DFT results

HfRhPdPt intermetallic (Pmmm, orthorhombic) by DFT-r2SCAN → 5d-projected electron count per Pt site in the occupied bands 8.9, DOS-weighted average of E − EF over occupied Pt 5d states -3.54 eV
HfGeAs (P4/nmm) by DFT-r2SCAN → absorption cross section per unit volume of a small sphere in water from 400 to 700 nm 11 μm²/μm³, absorption cross section per unit volume of a small sphere in water from 700 to 1350 nm 6.9 μm²/μm³
LaTeO4Cl (C2/m) by DFT-HSE06 → theoretical bandgap 3.7 eV
barium titanium tantalum oxide (Ba₃TiTa₄O₁₅) (P4/mbm, tetragonal) by DFT-r2SCAN → E_form -3.3 eV/atom